Calculated properties

SrAgTeF (space group P4/nmm) was studied in r²SCAN, where its heat capacity per unit mass at constant volume and 298 K equals 0.280 J/g·K.

Within r2SCAN+rVV10, IrTe6Br3 (space group R-3c) is found to have a heat capacity per unit mass at constant volume and 298 K of 0.202 J/g·K.

Within r²SCAN, GeNb2O6 (space group R3m) is found to have a heat capacity per unit mass at constant volume and 298 K of 0.492 J/g·K.

Within r2SCAN+rVV10, BN (space group P-6m2) is found to have a heat capacity per unit mass at constant volume and 298 K of 0.781 J/g·K.

NaAsS2 (space group P2_1/c) was studied in r²SCAN, where its heat capacity per unit mass at constant volume and 298 K equals 0.567 J/g·K.

Within r²SCAN, Al2O3 (space group C2/m) is found to have a heat capacity per unit mass at constant volume and 298 K of 0.772 J/g·K.

alpha-CoSO4 was studied in r2SCAN+U, where its heat capacity per unit mass at constant volume and 298 K equals 0.627 J/g·K.

Zn3BeS4 (space group R3m) was studied in r²SCAN, where its heat capacity per unit mass at constant volume and 298 K equals 0.519 J/g·K.

Within r2SCAN+U, BaMnO2Br (space group Cmcm) is found to have a heat capacity per unit mass at constant volume and 298 K of 0.345 J/g·K.

Within r2SCAN+rVV10, GaAlS3 (space group Cmc2_1) is found to have a heat capacity per unit mass at constant volume and 298 K of 0.562 J/g·K.

Within r²SCAN, Gd2Si2O7 (space group P2_1/c) is found to have a heat capacity per unit mass at constant volume and 298 K of 0.390 J/g·K.

Within r²SCAN, Hf3ZrO8 (space group I-42m) is found to have a heat capacity per unit mass at constant volume and 298 K of 0.300 J/g·K.